Simulation summary

## a Ge vacancy near the interface of SiO2 on Si0.75Ge0.25(110) strained to Si, 4.8 Å into the Si0.75Ge0.25 from interface 1, at a site bonded to 1 Ge + 3 Si
HSE06 hybrid DFT results
remark: one site in one model; the carrier is trapped on other atoms nearby; this method missed its lab check
a<sub>iso</sub> (73Ge, atom with the most spin, q = -1): -118.2 MHz

## V_Si near the interface of SiO<sub>2</sub> on a strain-relaxed Si<sub>0.25</sub>Ge<sub>0.75</sub>(001) substrate, 1.0 Å into the Si0.25Ge0.75 from interface 1, at a site bonded to 1 Ge + 1 O + 2 Si
HSE06 hybrid DFT results
remark: one site in one model; the defect moves or rebonds away from this site; its rebonding leaves an atom further out short of a bond; this method missed its lab check
a<sub>iso</sub> (73Ge, atom with the most spin, q = -3): -378.3 MHz

## oxygen vacancy near the SiO<sub>2</sub>/Ge(001) interface, interface 2, depth 0.7 Å into a-SiO<sub>2</sub>, CN(Ge) = 1, CN(Si) = 1
HSE06 hybrid DFT results
remark: one site in one model; this method missed its lab check
a<sub>iso</sub> (73Ge, atom with the most spin, q = +1): -204.0 MHz

## N on Si's site near the interface of pseudomorphic Si0.75Ge0.25 on Si(001), 0.3 Å into the Si0.75Ge0.25 from interface 1, at a site bonded to 1 Ge + 3 Si
HSE06 hybrid DFT results
remark: one site in one model; this method missed its lab check
a<sub>iso</sub> (73Ge, atom with the most spin, q = 0): -111.8 MHz